## α-cristobalite SiO2(101) with 4.9 Q³ silanols/nm², N atom (in H3N2Ru; bonded to 2 H, N and Ru) of the adsorbed product of the step O-Ru(C5H5)* + N2H4 → O-Ru(NHNH2)* + CpH (earlier: RuCp2 binds at O-H and loses Cp as CpH), coverage 0.61 per nm²
r2SCAN ΔSCF on r2SCAN+rVV10 geometries results
remark: not checked against measurements; the product may have lower forms
chemical shift ΔEb of the nitrogen 1s binding energy relative to nitrogen bonded to 2 hydrogen atoms and to nitrogen in N2H4 vapour: 1.43 eV
ΔBE_initial-state(N 1s) vs. N bonded to 2 H and N in N2H4(g): 3.27 eV
N 1s final-state shift vs. N with 2 H and one N as nearest neighbors in N2H4 vapor: -1.84 eV

## interstitial H in amorphous In-Ga oxide (In:Ga = 1:5), 180-atom sample no. 2
HSE06 (relaxed in HSE06) + transition-state theory with r2SCAN prefactors results
remark: a learned potential made the glass; the activation energy is too high, to judge by measurements
diffusion activation energy of the defect (charge state +1, 100–400 °C): 1.26 eV
base-10 logarithm of the diffusivity prefactor D0 in cm²/s in the +1 charge state, 100–400 °C: -2.4